DFT results

formula & space group & functional & formation energy [eV per atom] \\
\hline
LiMg & Fd$\bar{3}$m, no. 227 & r2SCAN meta-GGA & -0.03 \\
BaIn$_2$Te$_4$ & P1, no. 1 & r²SCAN+rVV10 & -0.88 \\
Na2BaMg(CO3)2F2 & P-3m1 & HSE06 hybrid DFT & -2.34 \\
Na$_2$AuSn$_3$ & P6$_3$/mmc, no. 194 & DFT (PBEsol) & -0.28 \\
Ba$_2$PdZrO$_6$ & Fm$\bar{3}$m, no. 225 & r2SCAN meta-GGA & -2.62 \\
YHI$_2$ & P6$_3$/mmc, no. 194 & r²SCAN+D4 & -1.40 \\
Rh$_3$BeZnSi & P3m1, no. 156 & r2SCAN meta-GGA & -0.74 \\
Tl2(IO3)3 & P-1 & r²SCAN+rVV10 & -0.54 \\